DFT results

- YAlAs2 [P3m1]: r2SCAN shear modulus G 34 GPa, Young's modulus (Y) 87 GPa
- K2Ge(PO4)2 [P-3]: r²SCAN+rVV10 net spin moment 0.00 μ_B/atom